Simulation summary

- monoclinic Sr2SnH8 [C2/m, #12], (001)-plane biaxial strain: +2%: HSE06+BSE binding energy of the lowest direct exciton 0.713 eV, refractive index at 589 nm with excitons 2.215
- cubic Sr2FeZnO6 [Fm-3m, #225], under an applied pressure of 9 GPa: DFT-LDA magnetic moment 0.4 μB/atom